DFT results

[r²SCAN-D4/SMD//B3LYP-D4] aqueous cleavage of the Si-O bond of Si(OH)3-OC2H5 (a cluster model of deposited SiO2) by HF2⁻, microsolvated by 3 extra waters, 1 mol/L etchant, associative route (remark: this method missed its lab check; in ωB97M-V/SMD it lies below a neighboring minimum, so is no barrier from that side): Gibbs energy of the third transition state relative to the separated reactants (Si-O breaks, 25 °C) = 17.4 kJ/mol
[r²SCAN-D4/SMD//B3LYP-D4] aqueous cleavage of the B-N bond of B(NH2)(OH)-NHB(NH2)2 (a cluster model of boron nitride) by HF with H3O⁺, 3 extra explicit H2O, [preassociated etchant] = 1 M, associative mechanism (remark: this method missed its lab check; no saddle was found, so a constrained structure stands in for it): Gibbs energy of the third transition state relative to the separated reactants (B-N breaks, 25 °C) = -17.4 kJ/mol
[PBE0-D3(BJ)/SMD//B3LYP-D4] aqueous-phase scission of the silicon–nitrogen bond in Si(CH₂SiH₃)(OH)₂-NHSiH₃ (a molecular model for SiCN) by the F⁻ ion, microsolvated by 3 extra waters, 1 mol/L etchant, associative route (remark: this method missed its lab check; in ωB97M-V/SMD it lies below a neighboring minimum, so is no barrier from that side): Gibbs energy of the third transition state relative to the separated reactants (Si-N breaks and H transfer, 25 °C) = 62.4 kJ/mol
[PBE0-D3(BJ)/SMD//B3LYP-D4] Si-N cleavage reaction in the SiN_x wet etch by aqueous H₂SO₄ (model cluster SiF₃-NHSiH₃), 3 extra explicit H2O, [preassociated etchant] = 1 M, associative mechanism (remark: this method missed its lab check; no saddle was found, so a constrained structure stands in for it): Gibbs energy of the third transition state relative to the separated reactants (Si-N breaks, 25 °C) = 30.6 kJ/mol
[ωB97M-V/SMD//B3LYP-D4] aqueous cleavage of the Hf-O bond of Hf(OH)3-OTi(OH)3 (a cluster model of doped or mixed HfO2) by HF with H3O⁺, 1 M pre-complexed etchant, +3 explicit H2O, new metal-ligand bond forms first (remark: this method missed its lab check; no saddle was found, so a constrained structure stands in for it; includes the metal's uptake of water; the metal may hold too few waters; forms with a further bridge, which can be much lower, were left out): Gibbs energy of the third transition state relative to the separated reactants (Hf-O breaks, 25 °C) = -58.4 kJ/mol
[LC-ωPBE-D3(BJ)/SMD//B3LYP-D4] aqueous InCl₂(H₂O)-SbH₂ + HCl reaction (In–Sb cleavage, InSb cluster model), 1 M pre-complexed etchant, +3 explicit H2O, new metal-ligand bond forms first (remark: this method missed its lab check; in ωB97M-V/SMD it lies below a neighboring minimum, so is no barrier from that side; includes the metal's uptake of water; the metal may hold too few waters): Gibbs energy of the third transition state relative to the separated reactants (In-Sb breaks, 25 °C) = 5.0 kJ/mol
[r²SCAN-D4/SMD//B3LYP-D4] cleavage of the Ge–H bond in the GeH(SiH₃)F–H cluster model of SiGe by OH⁻ in aqueous solution, microsolvated by 3 extra waters, 1 mol/L etchant, associative route (remark: this method missed its lab check; in ωB97M-V/SMD it lies below a neighboring minimum, so is no barrier from that side): Gibbs energy of the third transition state relative to the separated reactants (H transfer, 25 °C) = 72.6 kJ/mol
[ωB97M-V/SMD//B3LYP-D4] acid attack by aqueous H₃O⁺ on the silicon nitride model cluster SiF₃-NHSiH₃ with hydrolysis of its Si–N bond, microsolvated by 3 extra waters, 1 mol/L etchant, associative route (remark: this method missed its lab check; no saddle was found, so a constrained structure stands in for it; probably too high, as the hydronium must stay beside the bond): Gibbs energy of the third transition state relative to the separated reactants (Si-N breaks, 25 °C) = 29.3 kJ/mol